Simulation summary

crystal; space group; case; theory; e²qQ/h for ⁶⁹Ga [MHz]; N↑ − N↓ in the atom's Voronoi cell [electrons]
wurtzite GaN; P6₃mc; manganese dopant on a gallium site (Mn(Ga)), charge +1, spin 3/2, about Cs symmetry, nucleus: Ga with 4 N at 1.93 to 2.00 Å, 3.2 Å from the atom with the most spin, mean of 2 alike; DD-PBE0 on HSE06 geometries; 16.3; 0.009